At the rSCAN level, VCu3 [Pm-3m, no. 221] (keeping the VIr3 lattice) shows a DOS within ~0.2 eV of EF of 0.493 states/eV per atom, a Fermi velocity averaged over the Fermi surface of 3.982 10⁵ m/s, a degree of spin polarisation around EF of 4.72 % and a maximum spin magnetic moment on a single atom of 2.474 Bohr magnetons.
According to r2SCAN meta-GGA, ordered Al0.75In0.25Se [Pm-3m, no. 221] (+1.6% axial strain in the [110] direction) (remark: without LO-TO splitting) has a highest phonon wavenumber at q = 0 (without LO–TO splitting) of 185 cm-1.
According to HSE06 hybrid DFT, CaZnSn [P63mc] has a calculated VBM–CBM gap of 0.00 eV.
According to r2SCAN meta-GGA, Al2In2PAsSb2 [Fmm2, no. 42] (-1% axial strain in the [100] direction) has a lowest optical phonon frequency at Γ (imaginary shown as negative) of 63.48 cm-1.
At the SevenNet-l3i5 (machine-learned potential) level, EuZn3In [I4mm, no. 107] shows a formation energy from the elements of -0.26 eV atom⁻¹.
According to HSE06 hybrid DFT, NaZr2BiTe2 [R-3m, no. 166] has a calculated VBM–CBM gap of 0.00 eV.
At the HSE06 hybrid DFT level, gamma'-MoC [P63/mmc] (remark: without LO-TO splitting) shows a highest phonon wavenumber at q = 0 (without LO–TO splitting) of 726 cm-1.
At the MACE-MPA-0 (machine-learned potential) level, MgHfPtZn [F-43m, no. 216] (+0.75% equibiaxial strain in (001)) shows an atomic volume of 17.4 Å3/atom.
At the rMS-RPBEl level, LiICl2 [P6_3/mmc, no. 194] shows a conduction-band effective mass of 0.67 m₀.
At the DFT-LDA level, WMoRuNi [Pmmm] shows a DOS within ~0.2 eV of EF of 0.602 states/eV per atom and a Fermi velocity averaged over the Fermi surface of 4.926 10⁵ m/s.
According to HSE06 hybrid DFT, RuAl [P4/mmm, no. 123] (remark: doubtful: it includes the strain energy of another functional's geometry) has a formation energy from the elements of -0.81 eV atom⁻¹. Experiment gives RuAl (Pm-3m) a formation enthalpy of -120 kJ/mol.
According to DFT (PBEsol), TaMoPt2 [Pmmm, no. 47] (remark: without LO-TO splitting) has a highest phonon wavenumber at q = 0 (without LO–TO splitting) of 219 cm-1.
According to DD-RSH-CAM, Rb2RuO2Cl4 [I4/mmm, no. 139] (keeping the Cs2RuO2Cl4 lattice) has a calculated minimum direct band gap of 5.481 eV.
According to HSE06 hybrid DFT, Al2B [P-3m1] has a formation energy from the elements of 0.01 eV atom⁻¹.
At the DFT (PBEsol) level, LaAlTe2 [Pm] (-2.4% uniaxial strain along [001]) shows a total energy per atom referenced to zero strain of 5.201 meV per atom and a uniaxial tensile stress (negative in compression) of -2.510 GPa.
According to DFT (PBEsol), Ga3AlPN3 [Pm] (-1.6% uniaxial strain along [100]) has a total energy per atom referenced to zero strain of 2.876 meV per atom and a uniaxial tensile stress (negative in compression) of -4.383 GPa.
At the r²SCAN+D3(BJ)-ATM level, SrAgO2 [P4/mmm, no. 123] shows a DOS within ~0.2 eV of EF of 0.152 states/eV per atom, a Fermi velocity averaged over the Fermi surface of 8.442 10⁵ m/s, a Drude plasma energy ħω_p averaged over directions of 4.554 eV, an ab-plane unscreened plasma frequency of 5.555 eV, an intraband plasma frequency ωp (E ∥ c) of 0.713 eV and a ρ × λ (directional average) of 21.34 10⁻¹⁶ Ω m².
At the HSE06 hybrid DFT level, LiZn2AlSe4 [I-4, no. 82] (remark: doubtful: it includes the strain energy of another functional's geometry) shows a formation energy from the elements of -1.04 eV atom⁻¹.
According to optB86b-vdW, NiPtCl6 [R-3, no. 148] has a maximum spin magnetic moment on a single atom of 1.333 Bohr magnetons.
At the HSE06 hybrid DFT level, ordered Ge0.8Si0.2 [I4/mmm, no. 139] shows a formation energy from the elements of 0.46 eV atom⁻¹.
According to PET-OMAD-S (machine-learned potential), Mg2AuAg [I-4m2, no. 119] has a G_VRH of 34.06 GPa, a Young's modulus E in the Hill approximation of 89.28 GPa, a relative total energy (Fm-3m phase taken as zero) of 49.28 meV per atom and a Hill-averaged Poisson ratio of 0.311.
At the DFT-LDA level, Ag2CuAsS4 [I-4, no. 82] (remark: doubtful: it includes the strain energy of another functional's geometry) shows a formation energy from the elements of -0.17 eV atom⁻¹.
According to DFT (PBEsol), Cu2SnS3 [Cmc2_1, no. 36] has an incompressibility of 78 GPa.
At the r2SCAN meta-GGA level, Sr2ZnAl7 [P-4m2, no. 115] shows a DOS within ~0.2 eV of EF of 0.214 states/eV per atom.
At the HSE06 hybrid DFT level, Rb2MnGeS4 [I-42m, no. 121] (keeping the Rb2MnSnS4 lattice) shows an average nearest-neighbour interatomic distance of 2.555 Å and an average of the 4 shortest interatomic distances from the Ge site of 2.245 Å.
According to PET-MAD-S 1.6 (machine-learned potential), InGa4AlAs6 [P3m1] has an elastic stiffness coefficient c44 of 30.21 GPa, a Hill-averaged Poisson ratio of 0.255, a calculated Vickers hardness (empirical relation) of 5.553 GPa, a polycrystalline longitudinal elastic wave velocity vl of 4.698 km/s, a transverse acoustic velocity vT in polycrystalline form of 2.695 km/s and a θD from the mean sound velocity of 309.9 K.
According to SCAN0, GeClI [Pnma, no. 62] (keeping the SnClI lattice) has a calculated minimum direct band gap of 3.786 eV.
According to DFT-LDA, CsLaIn2I6 [R3, no. 146] (-0.8% equibiaxial strain in (0001)) has a total energy per atom referenced to zero strain of 0.275 meV per atom and a mean biaxial stress (tension positive) of -0.122 GPa.
According to HSE06 hybrid DFT, Lu2OSeF2 [R-3m, no. 166] (-2% equibiaxial strain in (11-20)) has a calculated minimum direct band gap of 3.910 eV.
At the DFT-LDA level, TlSnI3 [R-3, no. 148] shows an elastic stiffness coefficient c33 of 16.46 GPa, an elastic stiffness coefficient c44 of 4.61 GPa, a Hill-averaged Poisson ratio of 0.438, a polycrystalline longitudinal elastic wave velocity vl of 1.880 km/s, a transverse acoustic velocity vT in polycrystalline form of 0.625 km/s and a θD from the mean sound velocity of 61.05 K.
At the HSE06 hybrid DFT level, MgBeAsH [P3m1, no. 156] shows a calculated VBM–CBM gap of 0.00 eV.
At the DFT (PBEsol) level, Ca2PtSe [R-3m, no. 166] shows a θD from the mean sound velocity of 244.6 K.